orthorhombic SnGaSc (space group Cmcm, no. 63) / r2SCAN / nearest neighbours (Ga–Ga) 2.92 Å / nearest neighbours (Sc–Sn) 2.93 Å
tetragonal Cu2GdLiF8 (space group I422, no. 97) / r2SCAN+U / energy above hull 35 meV/atom / density 5.14 g/cm³
orthorhombic PtCr3B3 (space group Cmcm, no. 63) / r2SCAN / states at the Fermi level per eV per atom of its element (Cr 3d) 0.53 / states at the Fermi level per eV per atom of its element (Pt 5d) 0.13 / states at the Fermi level per eV per atom of its element (B 2p) 0.13
monoclinic V2Te3 (space group C2/m, no. 12) / r2SCAN+rVV10 / log moment slope with log volume 0.60 / hydrostatic bulk modulus 53.7 GPa
tetragonal ZnRh5Nb4 (space group P4/mmm, no. 123) / r2SCAN / states at the Fermi level per eV per atom of its element (Nb 4d) 1.05 / states at the Fermi level per eV per atom of its element (Rh 4d) 0.47 / states at the Fermi level per eV per atom of its element (Zn 3d) 0.016
monoclinic C4H6FO6Tb (space group C2/m, no. 12) / r2SCAN+rVV10 / electrons per atom (filled shells, Tb 5d) 1.1 / band centre from the valence band top (filled shells, Tb 5d) -3.59 eV / electrons per atom (filled shells, H 1s) 0.6 / band centre from the valence band top (filled shells, H 1s) -5.19 eV / electrons per atom (filled shells, C 2p) 2.3 / band centre from the valence band top (filled shells, C 2p) -5.22 eV
orthorhombic SbPS4 (space group C2221, no. 20) / HSE06 / theoretical band gap 2.62 eV
orthorhombic ZrBa2SeS3 (space group Immm, no. 71) / r2SCAN+rVV10 / electron effective mass 0.27 m_e
orthorhombic AlRh5Fe2 (space group Pbam, no. 55) / r2SCAN / site moments (Fe) 3.41 μB / site moments (Al) -0.06 μB
tetragonal CdLiAsS4 (space group I-4, no. 82) / r2SCAN+rVV10 / energy above hull 45 meV/atom / cohesive energy 3.21 eV/atom / density 3.20 g/cm³
guyanaite (CrO2H) (space group Pmn21, no. 31) / r2SCAN+U / electron mass (along c) 1.4 m_e / electron mass (along b) 1.6 m_e / electron mass (along a) 3.5 m_e
monoclinic C8H5F (space group P21, no. 4) / r2SCAN+rVV10 / electron density of states mass 4.4 m_e / effective density of conduction states at 300 K 2.3e+20 per cm³ / distance to the next conduction band 0.11 eV / hole mass 15 m_e / hole density of states mass 11 m_e / effective density of valence states at 300 K 9.4e+20 per cm³
Ba2Mg6ZnGa (space group R-3m) / r2SCAN / absorption of a small sphere in water (400 to 700 nm) 17 μm²/μm³ / absorption of a small sphere in water (700 to 1350 nm) 3.8 μm²/μm³
triclinic Y12Ge5S28 (space group P1, no. 1) / r2SCAN / electron density of states mass 2.2 m_e / effective density of conduction states at 300 K 8.2e+19 per cm³ / distance to the next conduction band 1.07 eV / hole mass 4.0 m_e / hole density of states mass 6.2 m_e / effective density of valence states at 300 K 3.9e+20 per cm³
triclinic K2AuHF6 (space group P-1, no. 2) / r2SCAN / volume 16.8 Å³/atom
cubic Al3FeCa (space group Pm-3m, no. 221) / r2SCAN / absorption of a small sphere in water (400 to 700 nm) 8.5 μm²/μm³ / absorption of a small sphere in water (700 to 1350 nm) 2.6 μm²/μm³